With HSE06, we obtain for the (Mg_{Si}–C_{Si}) defect complex in 4H-SiC (4H polytype, charge 0, spin 1, on the hexagonal site of Si and the quasi-cubic site of Si, about C1 symmetry, nucleus: C with 3 Si at 1.85 Å and 1 Mg at 2.17 Å, 3.15 Å from the atom with the most spin) (remark: the ground state is unsure) a ¹³C hyperfine A-tensor eigenvalue closest to zero of -0.51 MHz, an A(¹³C) principal value (second largest in magnitude) of -1.30 MHz, a largest-magnitude principal component of the carbon-13 HFC tensor of 65.6 MHz and a core polarisation term of the ¹³C isotropic HFCC of -25.9 MHz.